Simulation summary

| Formula | Symmetry | Method | Volume [Å³ per atom] |
|---|---|---|---|
| Cu2CsSb | P4212 | vdW-DF3-opt2 | 28.2 |
| TaO2F | P-6m2 | r2SCAN meta-GGA | 16.3 |
| IrCu6O8 | P-1 | r2SCAN meta-GGA | 10.8 |
| Mn6C3Sb2 | P42/m | r2SCAN meta-GGA | 13.4 |